Calculated properties

Compound; Symmetry; Method; DD-r²SCANH direct–fundamental gap difference E_g,dir − E_g [eV]
Ba2HfTiO6; Fm-3m; DD-r2SCANH with spin-orbit coupling; 0.00